rhombohedral PtRu [R-3m]; OFR2; density 17.28 g/cm³; states at Fermi level 1.45 per eV per atom